First-principles data

fcc tantalum metal by EAM (force field) => total energy with respect to the Pm-3n structure 98.88 meV per atom